C10H4N2S4 [P21/c] by r2SCAN+rVV10 => average partial charge on carbon by Bader partitioning 0.02 e, average partial charge on hydrogen by Bader partitioning 0.12 e, average partial charge on nitrogen by Bader partitioning -1.25 e, average partial charge on sulfur by Bader partitioning 0.44 e
beryllium perrhenate [P-3m1, #164] by r2SCAN+rVV10 => average partial charge on beryllium by Bader partitioning 1.81 e, average partial charge on rhenium by Bader partitioning 2.99 e, average partial charge on oxygen by Bader partitioning -0.97 e
RaUBr6 [Cc] by r2SCAN+rVV10 => average partial charge on radium by Bader partitioning 1.63 e, average partial charge on uranium by Bader partitioning 2.21 e, average partial charge on bromine by Bader partitioning -0.64 e
Pd4Pt2B [Fddd, #70] by r²SCAN => average partial charge on palladium by Bader partitioning 0.00 e, average partial charge on platinum by Bader partitioning -0.29 e, average partial charge on boron by Bader partitioning 0.57 e
Cs2LiNpI6 [R-3m, #166] by r2SCAN+U => average partial charge on cesium by Bader partitioning 0.87 e, average partial charge on lithium by Bader partitioning 0.91 e, average partial charge on neptunium by Bader partitioning 1.82 e, average partial charge on iodine by Bader partitioning -0.75 e
YMgZr2Ir4 [R-3m, #166] by r²SCAN => average partial charge on yttrium by Bader partitioning 1.68 e, average partial charge on magnesium by Bader partitioning 1.62 e, average partial charge on zirconium by Bader partitioning 1.78 e, average partial charge on iridium by Bader partitioning -1.72 e
TaMoS4 [Pm, #6] by r2SCAN+rVV10 => average partial charge on tantalum by Bader partitioning 1.89 e, average partial charge on molybdenum by Bader partitioning 1.30 e, average partial charge on sulfur by Bader partitioning -0.80 e
Fr6H5F [C2/m] by r2SCAN+rVV10 => average partial charge on francium by Bader partitioning 0.78 e, average partial charge on hydrogen by Bader partitioning -0.76 e, average partial charge on fluorine by Bader partitioning -0.90 e
La4ZnIn3 [P4/mmm, #123] by r²SCAN => average partial charge on lanthanum by Bader partitioning 1.18 e, average partial charge on zinc by Bader partitioning -1.13 e, average partial charge on indium by Bader partitioning -1.19 e
TlMgAsO4·6H2O [Pmn21, #31] by r2SCAN+rVV10 => average partial charge on thallium by Bader partitioning 0.83 e, average partial charge on magnesium by Bader partitioning 1.78 e, average partial charge on hydrogen by Bader partitioning 0.64 e, average partial charge on arsenic by Bader partitioning 2.80 e, average partial charge on oxygen by Bader partitioning -1.31 e
K3In2As3 [Cmce, #64] by r2SCAN+rVV10 => average partial charge on potassium by Bader partitioning 0.77 e, average partial charge on indium by Bader partitioning 0.66 e, average partial charge on arsenic by Bader partitioning -1.21 e
Pd2CuZn6 [P6/mmm, #191] by r²SCAN => average partial charge on palladium by Bader partitioning -0.50 e, average partial charge on copper by Bader partitioning -0.11 e, average partial charge on zinc by Bader partitioning 0.18 e
Bi6PuO12 [P-1, #2] by r2SCAN+U => average partial charge on bismuth by Bader partitioning 1.94 e, average partial charge on plutonium by Bader partitioning 2.70 e, average partial charge on oxygen by Bader partitioning -1.19 e
C17H16OS [P-1, #2] by r2SCAN+rVV10 => average partial charge on carbon by Bader partitioning 0.02 e, average partial charge on hydrogen by Bader partitioning 0.06 e, average partial charge on oxygen by Bader partitioning -1.21 e, average partial charge on sulfur by Bader partitioning -0.04 e
Na3YbCl6 [R3] by r2SCAN+rVV10 => average partial charge on sodium by Bader partitioning 0.89 e, average partial charge on ytterbium by Bader partitioning 2.07 e, average partial charge on chlorine by Bader partitioning -0.79 e
CaIn5Al [P4/mmm, #123] by r²SCAN => average partial charge on calcium by Bader partitioning 1.32 e, average partial charge on indium by Bader partitioning -0.36 e, average partial charge on aluminum by Bader partitioning 0.46 e